Simulation summary

compound, symmetry, system, theory, remark, result
β-Ga2O3, -, "Li replacing Ga adjacent to a vacant O site, charge -1, spin 1/2, on the O site with 3 Ga at a mean 1.91 Å and the Ga site with 6 O at a mean 2.00 Å, about C1 symmetry, nucleus: O with 3 Ga at 1.83 to 1.95 Å, 3.26 Å from the atom with the most spin", DD-PBE0 on HSE06 geometries, this charge is never the stable one, a_iso(¹⁷O) -12.3 MHz; ¹⁷O dipolar hyperfine coupling T (A∥ = a_iso + 2T) -2.28 MHz; ¹⁷O quadrupolar coupling constant CQ 5.05 MHz; site spin magnetisation (Voronoi-cell integration) 0.025 electrons
monoclinic ZrO2, -, "Al replacing Zr adjacent to Si replacing Zr, charge 0, spin 1/2, about C1 symmetry, nucleus: O with 4 Zr at 2.14 to 2.36 Å, 2.51 Å from the atom with the most spin", HSE06, "a lower, rearranged state exists", a_iso(¹⁷O) -12.9 MHz; ¹⁷O dipolar hyperfine coupling T (A∥ = a_iso + 2T) -6.32 MHz; ¹⁷O quadrupolar coupling constant CQ -0.83 MHz; quadrupolar asymmetry parameter ηQ 0.28; site spin magnetisation (Voronoi-cell integration) 0.035 electrons; site-projected net spin of s character (PAW sphere) 0.002 electrons
monoclinic HfO2, #14, "Se replacing O, charge +3, spin 1/2, on the O site with 3 Hf at a mean 2.08 Å, about C1 symmetry, nucleus: O with 4 Hf at 2.15 to 2.32 Å, 2.94 Å from the atom with the most spin", HSE06, this charge is never the stable one, a_iso(¹⁷O) -3.90 MHz; ¹⁷O dipolar hyperfine coupling T (A∥ = a_iso + 2T) -2.42 MHz; ¹⁷O quadrupolar coupling constant CQ -0.81 MHz; quadrupolar asymmetry parameter ηQ 0.44; site spin magnetisation (Voronoi-cell integration) 0.015 electrons; site-projected net spin of s character (PAW sphere) 0.001 electrons
theta-Al2O3, #12, "N replacing O adjacent to a vacant Al site, charge +1, spin 1/2, on the Al site with 4 O at a mean 1.77 Å and the O site with 3 Al at a mean 1.83 Å, about C1 symmetry, nucleus: O with 3 Al at 1.74 to 1.90 Å, 2.63 Å from the atom with the most spin", r²SCAN on HSE06 geometries, in a test radical the isotropic part was over 25% off the all-electron value, a_iso(¹⁷O) -9.72 MHz; ¹⁷O dipolar hyperfine coupling T (A∥ = a_iso + 2T) -3.54 MHz
ZrHfO4, #7, "Sc replacing Hf adjacent to Ta replacing Hf, polar orthorhombic phase, Hf and Zr in alternate (001) planes, charge +1, spin 1/2, about C1 symmetry, nucleus: O with 1 Sc at 2.16 Å, 1 Hf at 2.25 Å and 1 Zr at 2.27 Å, with the most spin", r²SCAN on HSE06 geometries, in a test radical the isotropic part was over 25% off the all-electron value, a_iso(¹⁷O) -84.9 MHz; ¹⁷O dipolar hyperfine coupling T (A∥ = a_iso + 2T) -106 MHz
HfSiO4, I41/amd, "Ti on Hf's site next to Y on Hf's site, charge 0, spin 1/2, about C1 symmetry, nucleus: O with 1 Si at 1.67 Å, 1 Ti at 2.04 Å and 1 Hf at 2.69 Å, 2.21 Å from the atom with the most spin", PBEsol on HSE06 geometries, -, a_iso(¹⁷O) -38.5 MHz; ¹⁷O dipolar hyperfine coupling T (A∥ = a_iso + 2T) -54.7 MHz; ¹⁷O quadrupolar coupling constant CQ 5.98 MHz; site spin magnetisation (Voronoi-cell integration) 0.352 electrons
cubic Y2O3, Ia-3, "Cu on Y's site, charge +1, spin 1/2, on the Y site with 6 O at a mean 2.28 Å, about C1 symmetry, nucleus: O with 3 Y at 2.27 to 2.37 Å, with the most spin", DD-PBE0 on HSE06 geometries, -, a_iso(¹⁷O) -44.9 MHz; ¹⁷O dipolar hyperfine coupling T (A∥ = a_iso + 2T) -126 MHz; ¹⁷O quadrupolar coupling constant CQ -15.1 MHz; site spin magnetisation (Voronoi-cell integration) 0.858 electrons
rock-salt MgO, -, "N replacing O adjacent to a vacant Mg site, charge -1, spin 1, about C2v symmetry, nucleus: O with 6 Mg at 2.10 to 2.11 Å, 5.93 Å from the atom with the most spin, mean of 2 alike", DD-PBE0 on HSE06 geometries, -, a_iso(¹⁷O) -0.18 MHz; ¹⁷O dipolar hyperfine coupling T (A∥ = a_iso + 2T) -0.17 MHz; ¹⁷O quadrupolar coupling constant CQ -0.14 MHz; site spin magnetisation (Voronoi-cell integration) 0.001 electrons
alpha-quartz SiO2, P3221, "S on O's site next to a vacancy of Si, charge +1, spin 1/2, about C1 symmetry, nucleus: O with 1 S at 1.57 Å and 1 Si at 1.66 Å, 1.57 Å from the atom with the most spin", PBEsol on HSE06 geometries, this charge is never the stable one, a_iso(¹⁷O) 0.20 MHz; ¹⁷O dipolar hyperfine coupling T (A∥ = a_iso + 2T) -11.2 MHz; ¹⁷O quadrupolar coupling constant CQ -8.38 MHz; site spin magnetisation (Voronoi-cell integration) 0.066 electrons
alpha-quartz GeO2, P3121, "Al on Ge's site next to Y on Ge's site, charge -1, spin 1/2, about C1 symmetry, nucleus: O with 1 Al at 1.72 Å and 1 Ge at 1.72 Å, 2.63 Å from the atom with the most spin", r²SCAN on HSE06 geometries, in a test radical the isotropic part was over 25% off the all-electron value, a_iso(¹⁷O) -2.77 MHz; ¹⁷O dipolar hyperfine coupling T (A∥ = a_iso + 2T) -9.13 MHz
wurtzite ZnO, P63mc, "Ir on Zn's site, charge +2, spin 1/2, about Cs symmetry, nucleus: O with 1 Ir at 1.94 Å and 3 Zn at 2.01 to 2.10 Å, 1.94 Å from the atom with the most spin, mean of 2 alike", HSE06, sensitive to the k-mesh, a_iso(¹⁷O) -27.1 MHz; ¹⁷O dipolar hyperfine coupling T (A∥ = a_iso + 2T) -20.1 MHz; ¹⁷O quadrupolar coupling constant CQ -6.55 MHz; quadrupolar asymmetry parameter ηQ 0.65; site spin magnetisation (Voronoi-cell integration) 0.108 electrons; site-projected net spin of s character (PAW sphere) 0.004 electrons
A-La2O3, -, "Hf replacing La adjacent to Zr replacing La, charge +1, spin 1/2, about Cs symmetry, nucleus: O with 1 Zr at 2.07 Å and 3 La at 2.40 to 2.44 Å, 2.07 Å from the atom with the most spin, mean of 2 alike", HSE06, this charge is never the stable one, a_iso(¹⁷O) -3.09 MHz; ¹⁷O dipolar hyperfine coupling T (A∥ = a_iso + 2T) -4.61 MHz; site spin magnetisation (Voronoi-cell integration) 0.069 electrons; site-projected net spin of p character (PAW sphere) 0.017 electrons
Si2N2O, Cmc21, "C on N's site next to N on O's site, charge -1, spin 1/2, about C1 symmetry, nucleus: O with 2 Si at 1.62 to 1.63 Å, 2.81 Å from the atom with the most spin", HSE06, -, a_iso(¹⁷O) -6.90 MHz; ¹⁷O dipolar hyperfine coupling T (A∥ = a_iso + 2T) -3.34 MHz; ¹⁷O quadrupolar coupling constant CQ -5.07 MHz; quadrupolar asymmetry parameter ηQ 0.17; site spin magnetisation (Voronoi-cell integration) 0.020 electrons; site-projected net spin of s character (PAW sphere) 0.001 electrons
anatase TiO2, #141, "Cr replacing Ti, charge +2, spin 1, about Cs symmetry, nucleus: O with 1 Cr at 1.62 Å and 2 Ti at 2.18 to 2.30 Å, 1.62 Å from the atom with the most spin", DD-PBE0 on HSE06 geometries, "a lower, rearranged state exists; the ground state is unsure", a_iso(¹⁷O) 5.33 MHz; ¹⁷O dipolar hyperfine coupling T (A∥ = a_iso + 2T) 3.90 MHz; ¹⁷O quadrupolar coupling constant CQ 1.35 MHz; site spin magnetisation (Voronoi-cell integration) -0.128 electrons
zircon (ZrSiO4), -, "vacant O site adjacent to a vacant O site, charge -3, spin 1/2, about C1 symmetry, nucleus: O with 1 Si at 1.62 Å and 2 Zr at 2.11 to 2.28 Å, 2.28 Å from the atom with the most spin", PBEsol on HSE06 geometries, -, a_iso(¹⁷O) -4.23 MHz; ¹⁷O dipolar hyperfine coupling T (A∥ = a_iso + 2T) -3.66 MHz; ¹⁷O quadrupolar coupling constant CQ -2.77 MHz; site spin magnetisation (Voronoi-cell integration) 0.040 electrons